Simulation summary

C14H18N2O5Zn (space group C2/c)
functional: r²SCAN+rVV10
effective mass of electrons along the crystallographic c axis: 2.1 mₑ
conduction-band effective mass along the bc-plane normal: 18 mₑ

Ti$_4$SrN$_6$ (space group Cmcm)
functional: DFT-r2SCAN
electron effective mass m$_e$* along the a direction: 0.67 mₑ
effective mass of electrons along the crystallographic c axis: 2.6 mₑ
electron effective mass along b: 3.5 mₑ

UCsPo$_2$ (space group P6$_3$/mmc)
functional: r²SCAN+rVV10
ab-plane effective electron mass: 0.34 mₑ
effective mass of electrons along the crystallographic c axis: 0.58 mₑ

VBaSbO$_6$ (space group P$\bar{3}$1c)
functional: DFT-r2SCAN
ab-plane effective electron mass: 0.91 mₑ
effective mass of electrons along the crystallographic c axis: 12 mₑ

Mo$_2$O$_{13}$P$_3$ (space group Cc)
functional: r²SCAN+U
electron effective mass in a direction tilted 7 degrees from the c axis: 50 mₑ

C$_{15}$H$_{15}$ClN$_2$O$_3$ (space group P$\bar{1}$)
functional: r²SCAN+rVV10
electron effective mass at 4° from the a axis: 1.7 mₑ
conduction-band effective mass 4° off the ac-plane normal: 21 mₑ

HfCu$_2$KBr$_8$ (space group P$\bar{1}$)
functional: r²SCAN+rVV10
electron effective mass along b: 3.9 mₑ
electron effective mass at 16° from [10$\bar{1}$]: 14 mₑ
electron effective mass at 25° from the a axis: 49 mₑ

SnYF$_7$ (space group P2$_1$)
functional: DFT-r2SCAN
electron effective mass at 3° from [10$\bar{1}$]: 0.79 mₑ
electron effective mass along b: 0.82 mₑ
electron effective mass at 15° from [101]: 0.95 mₑ

CaSeHI (space group P6$_3$mc)
functional: r²SCAN+rVV10
ab-plane effective electron mass: 0.57 mₑ
effective mass of electrons along the crystallographic c axis: 1.6 mₑ

Pt2TiS6 (space group C2/m)
functional: r²SCAN+rVV10
electron effective mass along b: 0.24 mₑ
electron effective mass at 3° from the a axis: 4.5 mₑ
m$_e$* (3° from c*): 40 mₑ

Na3AgSn2O6 (space group C2/m)
functional: DFT-r2SCAN
electron effective mass m$_e$* along the a direction: 0.29 mₑ
electron effective mass along b: 0.30 mₑ
effective electron mass along c*: 0.39 mₑ

ZnBiCsF$_6$ (space group P$\bar{3}$1c)
functional: DFT-r2SCAN
ab-plane effective electron mass: 1.0 mₑ
effective mass of electrons along the crystallographic c axis: 1.3 mₑ

DyK$_3$As$_2$S$_8$ (space group C2/c)
functional: r²SCAN+rVV10
electron effective mass at 4° from [101]: 0.84 mₑ
electron effective mass at 6° from [10$\bar{1}$]: 1.1 mₑ
electron effective mass along b: 1.7 mₑ

NaSi$_2$N$_3$ (space group Cmc2$_1$)
functional: DFT-r2SCAN
effective mass of electrons along the crystallographic c axis: 0.39 mₑ
electron effective mass along b: 0.41 mₑ
electron effective mass m$_e$* along the a direction: 0.44 mₑ

MnV3Sb2(PO4)6 (space group P1)
functional: r²SCAN+U
effective electron mass along a direction 10° from [010]: 36 mₑ

TaAgK$_2$S$_4$ (space group Fddd)
functional: r²SCAN+rVV10
electron effective mass m$_e$* along the a direction: 1.6 mₑ
effective mass of electrons along the crystallographic c axis: 2.0 mₑ
electron effective mass along b: 3.4 mₑ

NiP$_3$O$_9$ (space group P$\bar{1}$)
functional: r²SCAN+U
electron effective mass at 2° from [01$\bar{1}$]: 30 mₑ

LaAlB$_2$O$_6$ (space group R$\bar{3}$)
functional: DFT-r2SCAN
ab-plane effective electron mass: 3.8 mₑ

VMgO$_2$ (space group R$\bar{3}$m)
functional: r²SCAN+U
ab-plane effective electron mass: 0.41 mₑ
effective mass of electrons along the crystallographic c axis: 0.41 mₑ

Rb$_5$O$_2$F (space group Cmcm)
functional: r²SCAN+rVV10
electron effective mass m$_e$* along the a direction: 0.46 mₑ
effective mass of electrons along the crystallographic c axis: 0.47 mₑ
electron effective mass along b: 0.55 mₑ

HoFeTeO6 (space group P-31c)
functional: r²SCAN+U
ab-plane effective electron mass: 16 mₑ

SnUNa$_2$Se$_4$ (space group P2/m)
functional: r²SCAN+rVV10
electron effective mass along b: 3.6 mₑ

Al$_2$Sr$_5$Si$_2$N$_8$ (space group Pbcn)
functional: DFT-r2SCAN
electron effective mass m$_e$* along the a direction: 1.3 mₑ
effective mass of electrons along the crystallographic c axis: 1.6 mₑ
electron effective mass along b: 1.8 mₑ

TlSnS$_2$O$_8$ (space group R$\bar{3}$)
functional: DFT-r2SCAN
ab-plane effective electron mass: 9.3 mₑ